DFT results

According to EAM (force field), Ag₃Pt [#221] (+1.5% biaxial strain in the (001) plane) has a strain energy of 2.474 meV per atom and an average of the two in-plane principal stresses (tension taken as positive) of 1.572 GPa.
At the EAM (force field) level, Fe₃Co₂Ni₇ [#47] (-1% biaxial strain in the (001) plane) shows a strain energy of 1.056 meV per atom and an average of the two in-plane principal stresses (tension taken as positive) of -1.588 GPa.
At the PET-OMat-S (machine-learned potential) level, ordered Ge₁.₅Si₁.₅N₄ [#174] (+3% uniaxial strain along [1-100], other dimensions held) shows a strain energy of 10.48 meV per atom and a uniaxial stress (tension positive) of 9.617 GPa.
According to Buckingham (force field), TiO₂-II (-0.5% uniaxial strain along [001]) has a strain energy of 0.210 meV per atom and a uniaxial stress (tension positive) of -1.364 GPa.
At the GFN1-xTB (tight binding) level, CuPt-ordered In₀.₅Al₀.₅P [#160] (-1.5% biaxial strain in the (0001) plane) shows a strain energy of 4.452 meV per atom and an average of the two in-plane principal stresses (tension taken as positive) of -2.062 GPa.
According to MACE-MPA-0 (machine-learned potential), ordered TaAs₀.₅P₀.₅ [#44] (+1.6% biaxial strain in the (100) plane, other dimensions held) has a strain energy of 11.48 meV per atom and an average of the two in-plane principal stresses (tension taken as positive) of 6.668 GPa.
At the PET-OMat-S (machine-learned potential) level, Mg₄VN₄ [#215] (-1.2% biaxial strain in the (110) plane) shows a strain energy of 2.749 meV per atom and an average of the two in-plane principal stresses (tension taken as positive) of -3.014 GPa.
At the r2SCAN meta-GGA level, CdSbS2Br [C2/m] (+1.5% uniaxial strain along [100]) shows a strain energy of 0.722 meV per atom and a uniaxial stress (tension positive) of 0.603 GPa.